monoclinic Hf<sub>4</sub>Co<sub>2</sub>In<sub>4</sub>Sn (P2/m, No. 10) was studied in r2SCAN, where its atomic volume equals 20 A^3/atom.